With PBEsol, we obtain for nitrogen incorporated on the oxygen sublattice (site 6 of 6) in I2MnO6 (P2_1) (8.33% N doping) (remark: not the ground state) a total spin moment m_s of the cell of 9 Bohr magnetons and a maximum spin magnetic moment on a single atom of 4.183 Bohr magnetons.

With PBEsol, we obtain for the (001) surface of GaAlCl4 (P21/c) (14.1 Å film) an EA of 2.8 eV.

Calculations on the (100) Ni2RuW surface (I-4m2) (7.4 Å thick) with r²SCAN yield a workfunction of 4.7 eV.

With r²SCAN, we obtain for iridium incorporated on the platinum sublattice in Mg2PtSr (R3m) (substitution level 1/8) an a-axis length of 4.625 Å, a lattice parameter c of 17.01 Å, an avg. dopant–NN distance (7 neighbors) of 2.779 Å and a relative change in volume per atom of -0.430 %.

With WC, we obtain for the (101) NbRh surface (P4/mmm) (11.4 Å thick) (remark: doubtful: the cells may differ in a second way, such as a distortion that only some of them made, so their differences needn't come from the stated change) a mean density of states in a window of roughly ±0.2 eV centred on E_F of 0.712 states/eV per atom.

Calculations on FeMn2Ni4Pt (Amm2) with PBEsol+DMFT yield a computed E_gap of 0.0 eV.

Calculations on vanadium incorporated on the titanium sublattice (site 4 of 4) in HfN8Ti7 (C2/m) (substitution level 1/21) with HSE06 (remark: doubtful: the cells may differ in a second way, such as a distortion that only some of them made, so their differences needn't come from the stated change) yield a substitutional energy of 1.4 eV.

With PBEsol, we obtain for a neutral titanium vacancy (site 3 of 3) in CN4Nb2Ti3 (I4mm) (50-site supercell) a mean density of states in a window of roughly ±0.4 eV centred on E_F of 0.378 states/eV per atom.

Calculations on Ac4Se2TeSH4 (C2/m) with CAM-B3LYP yield a computed E_gap of 6.3 eV.

Calculations on a neutral oxygen self-interstitial in cupric molybdate (CuMoO4) (Cmcm) (36-site supercell) with r²SCAN yield a maximum displacement of a host atom from its unrelaxed position of 0.315 Å.

With rev-vdW-DF2, we obtain for Pt7Sc (Fm-3m) a mean density of states in a window of roughly ±0.4 eV centred on E_F of 0.961 states/eV per atom.

With r²SCAN, we obtain for FePt2V (Pmmn) (remark: doubtful) a mean density of states in a window of roughly ±0.2 eV centred on E_F of 0.456 states/eV per atom, a spin polarisation in the vicinity of the Fermi level of -10.25 % and a maximum spin magnetic moment on a single atom of 3.168 Bohr magnetons.

Calculations on the (100) surface of LaNbPO (P4/nmm) (10.0 Å film) with HSE06 yield a mean density of states in a window of roughly ±0.2 eV centred on E_F of 0.278 states/eV per atom.

With r²SCAN, we obtain for antimony incorporated on the manganese sublattice in Cl6MnNa2Pb (R3) (substitution level 1/4) a total spin moment m_s of the cell of 16 Bohr magnetons and a maximum spin magnetic moment on a single atom of 4.575 Bohr magnetons.

With PBEsol, we obtain for metallic silver (Ag) (Fm-3m) a mean density of states in a window of roughly ±0.4 eV centred on E_F of 0.278 states/eV per atom.

Calculations on the (100) surface of Fe3Al2 (Fdd2) (4.3 Å film) with HISS yield a computed E_gap of 0.0 eV.

With HSE06, we obtain for a (100) thin film of AlIn8 (about 10 Å thick, with cadmium in place of the outermost indium) a computed E_gap of 0.0 eV.

Calculations on Rh substituting for Hf in rock-salt HfC (Fm-3m) (1 in 16) with PBEsol yield a substitutional energy of 4.5 eV.

Calculations on Al2Ga3NP4 (C2) with GFN1-xTB (tight binding) yield a G_H of 40.19 GPa, a polycrystalline Young's modulus (Hill) of 101.7 GPa, an ω_max(Γ) of the simulation cell of 442.4 cm⁻¹, a ΔE_mix vs. I-4 Al5NP4 and I-4 Ga5NP4 of -56.85 meV per atom, a ν_VRH of 0.265 and a Vickers hardness (empirical model) of 6.069 GPa.

With r2SCAN+D3(BJ), we obtain for a sheet of BiSeBr (P3m1) (4 layers) a hole effective mass m_h* harmonically averaged over directions of 1.364 m₀.

With PBEsol, we obtain for the (100) Co3Ru2 surface (C2/m) (3.6 Å thick) a surface energy of 3.2 J m⁻².

With RPA@r2SCAN, we obtain for B6Nb2W (R-3m) a heat of formation of -0.5 eV/atom.

With r2SCAN+SOC, we obtain for a neutral indium vacancy (6-fold site) in Au3In3PdSn2 (P3m1) (pure-element reservoirs, 36-atom supercell) (remark: doubtful: it includes the strain energy of another functional's geometry) a defect formation enthalpy ΔH_f of 1.4 eV.

With LDA, we obtain for Ti7AgC8 (P4/mmm) (far pair) a mean density of states in a window of roughly ±0.4 eV centred on E_F of 0.247 states/eV per atom.